First-principles data

r²SCAN run on rhombohedral PbCdSe2 (R-3m, rhombohedral), uniaxial strain ε = +2% along [0001] finished: lowest zone-center optical phonon frequency (negative if imaginary) = 49.87 1/cm
HSE run on rhombohedral LiAuH2 (R-3m, rhombohedral), uniaxial strain ε = -2% along [11-20] finished: c-axis lattice parameter = 14.39 angstrom, crystal density = 7.991 g/cm³, mean distance to the closest neighbouring atom = 1.733 angstrom, min. H–1NN distance = 1.647 angstrom, longest H–neighbour distance in the first coordination sphere = 1.647 angstrom, ⟨ε⊥⟩ = 0.455 %
r²SCAN+D3(BJ) run on trigonal ordered Ga0.5Al0.5Te0.5S0.5 (P3m1, trigonal), -2.4% equibiaxial strain in (0001) finished: lattice strain Δd/d0 of the (0001) planes = 1.716 %
GGA-PBEsol run on SrCd4Se2S3 (Immm) finished: volume = 22.0 Å3/atom